First-principles data

| formula | symmetry | case | functional | result |
|---|---|---|---|---|
| BaSr2MgSi2O8 | P-3m1, trigonal | - | DSH | calculated maximum bandgap in the neighbourhood of the Fermi energy 8.506 eV; calculated gap between the highest occupied and lowest unoccupied levels 8.506 eV |
| Ti4MnRh3 | P4/mmm, tetragonal | - | r2SCAN | density of electronic states g(E) within roughly 0.4 eV on either side of the Fermi level 0.774 states/eV per atom |
| PdTl2(101) slab | I4/mcm, tetragonal | 8.7 Å slab | PBEsol | WF 4.05 eV |
| CaLa2SnO | P4/mmm | neutral O vacancy, 30-atom cell, from the pure elements | r2SCAN | defect formation energy 6.80 eV |